Computed values

formula	space group	theory	plasma frequency [eV]	rms Fermi velocity [×10⁵ m/s]	resistivity times mean free path [×10⁻¹⁶ Ω m²]	lowest plasma frequency [eV]	highest plasma frequency [eV]	resistivity times mean free path along best axis [×10⁻¹⁶ Ω m²]
Cu₄Sr₃Ba	P3m1, no. 156	r²SCAN+rVV10	3.16	4.85	26.4	3.14	3.18	26.1
GaAu₂Br₆	C2/c, no. 15	r²SCAN+rVV10	2.21	5.49	55.6	0.03	3.80	18.7
Ir₃Co₃Nb₂	P6̄m2, no. 187	r2SCAN meta-GGA	3.06	3.14	19.8	2.81	3.17	19.7
VTiC	I4̄2d, no. 122	r2SCAN meta-GGA	2.78	2.84	18.8	2.50	3.25	13.6